First-principles data

[PBEsol on r²SCAN+rVV10 geometries] unsupported 6-cation-layer ZrO₂ (110) slab cleaved from the tetragonal P42/nmc phase, 2 O replaced with 2 NH per face per 26 Å² surface unit cell, indices based on a 3.6 × 3.6 × 5.2 Å unit cell (remark: not checked against measurements): ΔE_bulk of the parent phase relative to the m-phase (P21/c) = 78.7 meV per cation
[r²SCAN+rVV10] a free-standing (001) film of 6 cation layers cut from polar orthorhombic (Pca21) HfO2, polar axis c, with 2 × (F⁻ added on the positive face and O replaced by F on the negative face) per 26 Å² cell, faces named by its polarization as cut (remark: not checked against measurements): ΔE_bulk of the parent phase relative to the m-phase (P21/c) = 44.8 meV per cation
[one-shot HSE06 on r²SCAN+rVV10 orbitals and geometries] unsupported 6-cation-layer Hf₀.₅Zr₀.₅O₂ (001) slab cleaved from the tetragonal P42/nmc phase, indexed with a = 3.6 Å, b = 3.6 Å, c = 5.2 Å, Hf and Zr on alternating planes, each surface with 1 × (2 F in place of one O) per 26 Å² (remark: not checked against measurements): ΔE_bulk of the parent phase relative to the m-phase (P21/c) = 125.5 meV per cation